Simulation summary

C vacancy with added H near the interface of nitrided SiO2 on the polar faces of 4H-SiC, 3.8 Å from interface 1 into the 4H-SiC, Si-face (0001) 4H-SiC in contact with nitrided SiO2 | r2SCAN (remark: one site in one model; not checked against measurements) | hydrogen binding energy (positive when bound, relative to the free atom) for a charge-conserving reaction at q = +2 1.89 eV | hydrogen binding energy (positive when bound, relative to the free atom) for a charge-conserving reaction at q = +1 2.61 eV | hydrogen binding energy (positive when bound, relative to the free atom) for a charge-conserving reaction at q = 0 2.42 eV | H binding energy Eb (vs. free atom, positive = bound, EF at the 4H-SiC VBM) 2.19 eV | binding energy relative to an isolated H atom with the Fermi level at midgap of 4H-SiC (positive = bound) 2.61 eV
rutile (titanium dioxide), Pt incorporated on the Ti sublattice, charge +2, spin 1, about C1 symmetry, nucleus: O with 3 Ti at 1.91 to 2.00 Å, 2.76 Å from the atom with the most spin | HSE06 | oxygen-17 hyperfine interaction tensor eigenvalue closest to zero -0.14 MHz | ¹⁷O A-tensor eigenvalue of intermediate magnitude -1.02 MHz | ¹⁷O A-tensor eigenvalue of largest magnitude -5.69 MHz | core-polarization contribution to the ¹⁷O isotropic hyperfine coupling constant 1.65 MHz
gaseous Mo(PhEt)(CO)2, name: dicarbonyl(ethylbenzene)molybdenum | G0W0@ωB97X-D3(BJ)//ωB97X-D3(BJ) (remark: not checked against measurements) | binding energy of the occupied level numbered 1 from the HOMO, degenerate sets counted once 6.9 eV | binding energy of the occupied level numbered 2 from the HOMO, degenerate sets counted once 7.1 eV | binding energy of the occupied level numbered 3 from the HOMO, degenerate sets counted once 10.3 eV | binding energy of the occupied level numbered 4 from the HOMO, degenerate sets counted once 10.6 eV | binding energy of the occupied level numbered 5 from the HOMO, degenerate sets counted once 12.4 eV | binding energy of the occupied level numbered 6 from the HOMO, degenerate sets counted once 12.7 eV
amorphous gallium zinc oxide with an atomic Ga:Zn ratio of 2:1, Zn atom (bonded to 4 O; 3.32 Å from the defect) at interstitial H (charge +1; as a hydroxyl; nearest metals Zn at 2.4 Å, Ga at 2.5 Å, Ga at 2.8 Å, Ga at 2.8 Å and Ga at 2.9 Å) | HSE06 on r2SCAN geometries (remark: such values missed their lab check; a learned potential made the glass; includes a lasting rearrangement of the glass) | QCC C_Q for Zn-67 -18.4 MHz
SiH3N(CH3)2* → SiH2N(CH3)2* + H* step on a CoSi(100) slab with Co/Si termination and 2.6 acac per nm² already adsorbed, 1.56 nm² cell, acac: acetylacetonate | rev-vdW-DF2 | r(Si···H) of the scissile bond in the transition structure 2.18 Å | rigid-slab imaginary frequency at the first-order saddle point, given as a positive number 397 cm^-1 | q_Bader(ads) at the TS -0.19 e | zero-point energy correction to the forward activation energy -0.01 eV
β-Si3N4 (0001) with surface densities of 6.0 nm⁻² for NH2 and 6.0 nm⁻² for NH, surface N atom (bonded to 2 H and Si, and to Ni of the adsorbate; donating an H bond to N; level with the adsorbate-free surface's top heavy atom) beside the adsorbed product of the step Ni(CO)4 → Ni(CO)3* + CO, adsorbate coverage of 0.67 per nm² | HSE06 ΔSCF on r2SCAN+rVV10 geometries (remark: its lab check passed, but had no case like this; the product may have lower forms) | N 1s core ionization energy (relative to the vacuum level of the surface with no adsorbate, calibrated using one experimental peak) 402.42 eV | N 1s binding energy shift relative to the substrate peak 1.99 eV
4H-SiC (P63mc), Cl on C's site next to a vacancy of Si, in its lowest form at each charge | HSE06 (remark: the spin is unsure; its two charges lie on unlike sites or axes; not checked against measurements) | (+/0) defect level above the top of the valence band 1.53 eV | pressure dependence of the (+1/0) level above EV, d(ET − EV)/dP 1 meV/GPa | shift per unit pressure of the (+1/0) trap depth measured from the conduction band edge, EC − ET 1 meV/GPa
isolated Co adatom on Ru(0001) with 25% Zn in the top layer | RPBE (remark: the same calculation in r2SCAN+rVV10 missed its lab check on metal adatoms; the added element's arrangement is assumed) | adsorption energy relative to the free atom (negative = bound) -3.643 eV
cubic scandium oxide (#206), F incorporated on the O sublattice adjacent to F incorporated on the O sublattice, charge -2, atom: F with 3 Sc at 2.13 to 2.19 Å, 1 F at 2.38 Å and 3 O at 2.40 to 2.74 Å, part of the defect | PBEsol ΔSCF on r2SCAN geometries (remark: such values missed their lab check, which had only other elements) | F 1s XPS chemical shift vs. F on the O site (q = +1) -2.21 eV
amorphous multicomponent oxide with In, Ga and Zn cations in a mole ratio of 1:1:2, O atom (bonded to 2 Ga and 1 Zn; 3.66 Å from the defect) at an O vacancy (charge 0; the missing O was bonded to 2 Ga and 1 Zn; nearest metals Zn at 1.5 Å, Ga at 1.8 Å, Ga at 2.1 Å, Zn at 3.1 Å and Zn at 3.3 Å) | r2SCAN (remark: not checked against measurements; a learned potential made the glass; includes a lasting rearrangement of the glass; with the core hole its sign may differ) | initial-state O 1s binding energy relative to the average for oxygen in the defect-free film -0.22 eV | defect-induced initial-state shift in the O 1s binding energy of the same atom -0.03 eV
gas-phase formation of Zr(PH2)Cl3 and HCl from ZrCl4 and PH3 by protonolysis | transition-state theory with Eckart tunneling on r2SCAN-D4//ωB97X-D3(BJ) (remark: the same calculation in ωB97M-V missed its lab check on rates) | log10(k∞/cm³ molecule⁻¹ s⁻¹) at 100 °C -31.3 | log10(k∞/cm³ molecule⁻¹ s⁻¹) at 200 °C -27.3 | log10(k∞/cm³ molecule⁻¹ s⁻¹) at 300 °C -24.6 | log10(k∞/cm³ molecule⁻¹ s⁻¹) at 400 °C -22.7
antipolar orthorhombic (Pbca) HfO2 with Gd on 6.25% of the cation sites and compensating vacancies on 1.56% of the O sites, clamped to the polar phase's (111) plane at +3% biaxial strain, in its own lowest orientation, one quasi-random Hf30Gd2O63 cell | r2SCAN+rVV10 (remark: not checked against measurements) | smallest pseudocubic lattice constant 5.117 Å | intermediate pseudocubic lattice constant 5.131 Å | longest pseudocubic lattice constant 5.288 Å
interstitial O near the interfaces of ZrO2 over SiO2 on Si(001), 4.7 Å into the amorphous ZrO2 from interface 3, the second interface of SiO2 with ZrO2, bonded to 1 Si + 2 Zr at charge -2, Fermi level at the VBM of Si, against O2 molecules | HISS (remark: one site in one model; includes a wider rearrangement of the stack; the defect moves or rebonds away from this site; not converged with the cell's size; not checked against measurements) | E_f (q = -2) -2.47 eV
amorphous gallium zinc oxide with an atomic Ga:Zn ratio of 1:1, O atom (neighbours Ga at 1.85 Å (which has 4 O), Ga at 1.88 Å (5 O), Zn at 1.95 Å (4 O)), undefected host, quenched structure no. 1, broadening width 1 eV, energies corrected to reproduce the experimental peak in ZnO | LAK with a full core hole on r2SCAN geometries (remark: such values missed their lab check; a learned potential made the glass) | leading-edge position of the O K-edge XAS at σ_abs = 0.25 Mb 532.77 eV | spectral centroid Ec of the oxygen K-edge absorption in the range 528 to 548 eV 538.99 eV | O K-edge XANES peak energy (peak 1 of 3) 534.5 eV | E_peak (O K-edge XAS, 2nd of 3 peaks) 537.6 eV | O K-edge absorption peak energy (3rd of 3 peaks) 540.1 eV
amorphous indium zinc oxide with an atomic In:Zn ratio of 5:1, O atom (bonded to 3 In and 1 Zn; 3.68 Å from the defect) at interstitial H (charge -1; as a hydroxyl; nearest metals Zn at 2.4 Å, Zn at 2.4 Å, Zn at 2.5 Å, In at 2.5 Å and In at 3.1 Å) | r2SCAN (remark: such values missed their lab check; a learned potential made the glass; metals trap two of the electrons, and in HSE06 such forms are almost never as stable as charge +1; includes a lasting rearrangement of the glass) | C_Q(¹⁷O) -1.92 MHz | ηQ 0.79
gas-phase ligand exchange MoHCp(CO)3 + SiH3N(CH3)2 → Mo(N(CH3)2)Cp(CO)3 + SiH4 | ωB97X-D3(BJ) | Mo-N bond length in the first product (bond formed by the reaction) 2.10 Å | Mayer bond order (MBO) of the newly formed Mo–N bond in the first product 0.72 | q_Hirshfeld(Mo) in product 1 0.40 e | distance between the newly bonded Si and H atoms in the second product 1.48 Å | Mayer bond order (MBO) of the newly formed Si–H bond in the second product 0.96 | Hirshfeld charge on Si in the second product 0.29 e
alpha-quartz SiO2 (P3221), S on O's site next to Sn on Si's site, net spin 0 μB at charge 0 and 1 μB at charge -1 | HISS (remark: such values missed their lab check) | Eem^vert (e⁻ capture, initial q = 0) 0.06 eV | E_opt (vertical), electron photoionization to the conduction band from charge -1 3.96 eV | vertical optical emission energy, defect to valence band, charge -1 before capture 5.01 eV | vertical excitation energy from the VBM to the defect level, initial charge state 0 8.91 eV
the reaction AlH3(N(CH3)3)* → AlH2(N(CH3)3)* + H* on Al/Rh-terminated RhAl(110) precovered with 11.9 F per nm², 1.01 nm² cell | optB88-vdW//rev-vdW-DF2 (remark: the same calculation in rev-vdW-DF2 missed its lab check on clean surfaces' barriers; the layer has a lower arrangement that the search missed; the saddle has no imaginary mode on a rigid slab; the surface itself rearranges; counts from the reactant's rearranged layer; may include a further rebuilding of the surface; any barrier to entering the layer is left out; the saddle is mainly another motion than the bond's breaking) | ETS − E(gas-phase reactant) -3.93 eV
amorphous Al2O3 with 7.2 OH per nm², band of the bend of OH bonded to three Al (the higher in wavenumber of 2 such; one mode per cell) at the reacting site before the step O-H* + HfCl4 → O-HfCl3* + HCl, 1.1 nm² cell | r2SCAN+rVV10 (remark: such values missed their lab check in r2SCAN+rVV10; one small patch, and a learned potential made the glass; other bonds also changed, which the equation doesn't show) | harmonic vibrational wavenumber ν̃ 1414 cm^-1 | harmonic wavenumber after deuteration (H → D) 1030 cm^-1
PtYGe2 (#71), r2SCAN-relaxed structure, a < b < c | r2SCAN with spin–orbit coupling | mean Fermi velocity vF 5.75 ×10⁵ m/s
amorphous multicomponent oxide with In, Ga and Zn cations in a mole ratio of 1:3:6, Ga atom (neighbours O at 1.82, 1.85 and 1.90 Å; H at 1.64 Å; nearest metal Ga at 3.03 Å; 1.64 Å from the defect) at an O vacancy holding one H (charge -1; as H on metal; the missing O was bonded to 1 Ga and 2 Zn; nearest metals Ga at 1.8 Å, Zn at 1.9 Å, Zn at 2.5 Å, Ga at 2.9 Å and Zn at 3.4 Å) | HSE06 ΔSCF on r2SCAN geometries (remark: not checked against measurements; a learned potential made the glass; it may ionize in a larger cell; metals trap two of the electrons, and in HSE06 such forms are almost never as stable as charge +1; without the cell's charged background, about 0.2 eV higher per unit of positive charge) | XPS chemical shift ΔEb of the Ga 2p level relative to its mean in the defect-free film -0.19 eV
gas-phase formation of Nb(PH2)Cl4 and HCl from NbCl5 and PH3 by protonolysis | PBE0-D3(BJ)//ωB97X-D3(BJ) (remark: the same calculation in ωB97M-V missed its lab check on activation energies) | enthalpy of activation at 298 K (singlet pathway, from separated reactants) 65.0 kJ/mol
diffusion of the interstitial H along the Σ19 (331)[1-10] symmetric tilt grain boundary in diamond-cubic Si, defect charge -1 | r2SCAN (remark: not checked against measurements; no finite-size charge correction; a filled level lies in the conduction band, so the defect's own charge may not be the cell's) | migration energy along [11-6] 0.93 eV | excess migration barrier over bulk for the easiest direction -0.18 eV
zinc-blende ZnTe, K incorporated on the Zn sublattice, growth conditions chosen to minimise the dopant's formation energy, chemical potentials of -1.99 eV (K) and -0.96 eV (Zn) referenced to the elements | r2SCAN+rVV10 with HSE06 band edges + a polaron self-interaction correction (remark: not converged with the cell's size; not checked against measurements) | defect formation energy of the 0 charge state for EF at the valence band edge 2.27 eV